When CuSnO2 in P4mm (+1.5% uniaxial strain along [100]) is calculated with PBE+D3(BJ), the electronic DOS in a window of about ±0.2 eV centered on the Fermi energy is 0.456 states/eV per atom, the average electron speed at the Fermi level is 3.274 10⁵ m/s and the longitudinal stress in uniaxial tension (+) or compression (−) is 1.680 GPa.

We ran DFT-r2SCAN on rhombohedral Mg6ZnO7 in R-3m, no. 166 (+2% strain applied along the [11-20] axis) and found that its directionally averaged hole effective mass (harmonic mean) is 1.689 mₑ, its E(ε) − E(0) is 3.445 meV atom⁻¹ and its longitudinal stress in uniaxial tension (+) or compression (−) is 5.795 GPa.

We ran PET-MAD-S 1.6 (machine-learned potential) on monoclinic RbAu3S2 in C2/m, no. 12 and found that its V/N is 28.5 Å^3/atom.

When orthorhombic Lu3TaO7 in C2221, no. 20 is calculated with MACE-MPA-0 (machine-learned potential), the formation energy per atom is -3.63 eV atom⁻¹.

When NbMo2CN2 in P3m1 is calculated with DFT-r2SCAN, the formation energy per atom is -0.60 eV atom⁻¹.

We ran rev-vdW-DF2 on trigonal ScGe2SbTe5 in P3m1, no. 156 ((0001) biaxial strain, ε = -1.2%) (remark: doubtful) and found that its electron band mass is 0.47 mₑ.

When tetragonal Sn3In2O6 in I4/mmm, no. 139 is calculated with DFT-r2SCAN, the directionally averaged hole effective mass (harmonic mean) is 0.665 mₑ.

We ran HSE03 on tetragonal Mg2Pb3Se5 in I4/mmm, no. 139 (+0.8% strain applied along the [100] axis) and found that its calculated smallest valence-to-conduction band gap at the same k-point is 1.028 eV.

We ran SevenNet-l3i5 (machine-learned potential) on monoclinic CdMnTe2 in Cm, no. 8 (+3% strain applied along the [100] axis) and found that its E(ε) − E(0) is 2.973 meV atom⁻¹ and its longitudinal stress in uniaxial tension (+) or compression (−) is 0.969 GPa.

We ran DFT-PBEsol on monoclinic Ni3Sn2Bi2 in C2/m, no. 12 ((010) biaxial strain, ε = -3%) and found that its lattice constant a is 12.03 angstrom, its cell length b is 4.210 angstrom, its cell parameter along the c axis is 5.289 angstrom, its volumetric mass density is 10.75 g/cm^3, its mean NN distance is 2.606 angstrom and its shortest center-to-vertex distance in the Bi coordination polyhedron is 2.538 angstrom.

When orthorhombic Sr2ZrTiO6 in Amm2, no. 38 (space group Cm before optimization) is calculated with DFT-PBE, the calculated smallest valence-to-conduction band gap at the same k-point is 3.208 eV.

We ran DFT-PBE on hexagonal TiCoSi in P-62m, no. 189 ((0001) biaxial strain, ε = +1%) (remark: without LO-TO splitting) and found that its top zone-centre optical mode is 430 1/cm.